Simulation summary

r2SCAN gives tetragonal Mg₂AgSn (P4/mmm) a resistivity–mean free path product along the worst axis of 11.7 ×10⁻¹⁶ Ω m². r2SCAN gives orthorhombic Ta₂Rh₃Ir₃ (Pmmm) a resistivity–mean free path product along the worst axis of 14.9 ×10⁻¹⁶ Ω m². r2SCAN predicts that ScZr3Ir4 (Pmmm) has a resistivity–mean free path product along the worst axis of 14.9 ×10⁻¹⁶ Ω m². r2SCAN gives tetragonal Ca₂Pt₄Sn₃Sb (P4̄m2) a resistivity–mean free path product along the worst axis of 81.6 ×10⁻¹⁶ Ω m². r2SCAN gives orthorhombic LaCo₈P₅ (Pmmn) a resistivity–mean free path product along the worst axis of 431 ×10⁻¹⁶ Ω m². r2SCAN+rVV10 gives Y5Sn2Bi2 (Cmce) a resistivity–mean free path product along the worst axis of 81.9 ×10⁻¹⁶ Ω m² and a current spin polarisation P of 24 %. r2SCAN predicts that orthorhombic CaRhGa (Pnma) has a resistivity–mean free path product along the worst axis of 38.3 ×10⁻¹⁶ Ω m². r2SCAN gives orthorhombic La₃Ge₂Cl (Immm) a resistivity–mean free path product along the worst axis of 162 ×10⁻¹⁶ Ω m². r2SCAN gives trigonal CeAl₂Ge₂ (P3̄m1) a resistivity–mean free path product along the worst axis of 69.9 ×10⁻¹⁶ Ω m². r2SCAN gives Sc6ZrAl (Cmmm) a resistivity–mean free path product along the worst axis of 47.3 ×10⁻¹⁶ Ω m². r2SCAN gives Y2ScIn2 (P4/mbm) a resistivity–mean free path product along the worst axis of 53.0 ×10⁻¹⁶ Ω m². r2SCAN predicts that YCrFeSi2 (I-4m2) has a resistivity–mean free path product along the worst axis of 47.1 ×10⁻¹⁶ Ω m². r2SCAN predicts that orthorhombic BaSrSn₃ (Cmcm) has a resistivity–mean free path product along the worst axis of 104 ×10⁻¹⁶ Ω m². r2SCAN predicts that tetragonal BaPd₂Zn₂ (I4/mmm) has a resistivity–mean free path product along the worst axis of 32.5 ×10⁻¹⁶ Ω m². r2SCAN predicts that monoclinic Au₅Ge (C2) has a resistivity–mean free path product along the worst axis of 19.0 ×10⁻¹⁶ Ω m². r2SCAN gives PdPtAgAu (R3m) a resistivity–mean free path product along the worst axis of 19.2 ×10⁻¹⁶ Ω m². r2SCAN gives PdAu14Sb (Amm2) a resistivity–mean free path product along the worst axis of 16.3 ×10⁻¹⁶ Ω m². r2SCAN predicts that Gd2Fe17C3 (R-3m) has a resistivity–mean free path product along the worst axis of 25.2 ×10⁻¹⁶ Ω m² and a current spin polarisation P of 48 %. r2SCAN gives monoclinic TiTaNi₃ (C2/m) a resistivity–mean free path product along the worst axis of 27.2 ×10⁻¹⁶ Ω m². r2SCAN gives Y2Pd5Zn2In (P4/mbm) a resistivity–mean free path product along the worst axis of 28.3 ×10⁻¹⁶ Ω m². r2SCAN predicts that tetragonal BaSr₂Mg₂ (P4/mbm) has a resistivity–mean free path product along the worst axis of 27.0 ×10⁻¹⁶ Ω m². r2SCAN gives tetragonal Sc₂MgAg₂ (P4/mbm) a resistivity–mean free path product along the worst axis of 16.1 ×10⁻¹⁶ Ω m². r2SCAN predicts that ThAm2O6 (P-3m1) has a resistivity–mean free path product along the worst axis of 245 ×10⁻¹⁶ Ω m² and a current spin polarisation P of 100 %. r2SCAN predicts that Mg6Ga2Al (C2/m) has a resistivity–mean free path product along the worst axis of 11.4 ×10⁻¹⁶ Ω m². r2SCAN gives monoclinic HfZrFeSi₂ (C2/m) a resistivity–mean free path product along the worst axis of 40.3 ×10⁻¹⁶ Ω m². r2SCAN gives hexagonal CoRu₇ (P6̄m2) a resistivity–mean free path product along the worst axis of 8.39 ×10⁻¹⁶ Ω m². r2SCAN predicts that PtCu3Zn6 (P21/m) has a resistivity–mean free path product along the worst axis of 16.6 ×10⁻¹⁶ Ω m². r2SCAN+rVV10 gives monoclinic La₆As₃TeSe₂ (C2/m) a resistivity–mean free path product along the worst axis of 24.3 ×10⁻¹⁶ Ω m². r2SCAN gives Hf4Rh5Pt (C2/m) a resistivity–mean free path product along the worst axis of 30.8 ×10⁻¹⁶ Ω m². r2SCAN predicts that tetragonal TmMn₄Al₈ (I4/mmm) has a resistivity–mean free path product along the worst axis of 36.9 ×10⁻¹⁶ Ω m². r2SCAN predicts that monoclinic LaMg₉Ga₃ (C2/m) has a resistivity–mean free path product along the worst axis of 26.5 ×10⁻¹⁶ Ω m². r2SCAN predicts that tetragonal Zr₃Ta₄ (I4/mmm) has a resistivity–mean free path product along the worst axis of 19.0 ×10⁻¹⁶ Ω m².